DFT results

Within PBE0-D3(BJ), the gas-phase reaction Ti(OMe)4(OH2) → Ti(OMe)4 + H2O is found to have a Ti-O bond length to the leaving ligand in the reactant of 2.386 Å, a summed Wiberg-Mayer bond order to the departing ligand of 0.17, a reciprocal of the compliance constant of the bond that breaks of 28 N/m, a QTAIM charge of the leaving ligand in the reactant of 0.03 e and a bond snapping energy (electronic, unrelaxed fragments) of 61 kJ mol⁻¹.